Task: estimate the DFT (r2SCAN) result for Sr2IrAuC [P4/mmm].
Answer: real part of the dielectric function at 633 nm 0.63 and imaginary dielectric function ε2(633 nm) 15

Q: What does DFT (r2SCAN) give for Ag3Al [I4/mmm]?
A: The real part of the dielectric function at 633 nm is -13 and the imaginary dielectric function ε2(633 nm) is 8.3.

Task: estimate the DFT (r2SCAN) result for Y2Os2Ge2B [C2/m].
Answer: real part of the dielectric function at 633 nm 9.2 and imaginary dielectric function ε2(633 nm) 12

Task: estimate the DFT (r2SCAN) result for NiPd5As4 [C2/m].
Answer: real part of the dielectric function at 633 nm -8.9 and imaginary dielectric function ε2(633 nm) 17

Task: estimate the DFT (r2SCAN) result for Mg2Al [P-62m].
Answer: real part of the dielectric function at 633 nm -36 and imaginary dielectric function ε2(633 nm) 26

Q: What does DFT (r2SCAN) give for La2Pt4Ga3P [P-4m2]?
A: The real part of the dielectric function at 633 nm is -4.0 and the imaginary dielectric function ε2(633 nm) is 12.

Task: estimate the DFT (r2SCAN) result for MnRuRhSi [F-43m].
Answer: real part of the dielectric function at 633 nm 6.4 and imaginary dielectric function ε2(633 nm) 22

Q: What does DFT (r2SCAN) give for SrAu6Ge3 [R3]?
A: The real part of the dielectric function at 633 nm is -1.0 and the imaginary dielectric function ε2(633 nm) is 23.

Q: What does DFT (r2SCAN) give for Sr3Zn3Ga8 [C2/m]?
A: The real part of the dielectric function at 633 nm is -13 and the imaginary dielectric function ε2(633 nm) is 22.

Q: What does DFT (r2SCAN) give for CaRh3Sn2 [P6/mmm]?
A: The real part of the dielectric function at 633 nm is -9.9 and the imaginary dielectric function ε2(633 nm) is 14.

Task: estimate the DFT (r2SCAN) result for Ca2Ni3AlSi4 [P-4m2].
Answer: real part of the dielectric function at 633 nm -3.1 and imaginary dielectric function ε2(633 nm) 10

Q: What does DFT (r2SCAN) give for Ti2FeNi [Fm-3m]?
A: The real part of the dielectric function at 633 nm is 4.0 and the imaginary dielectric function ε2(633 nm) is 22.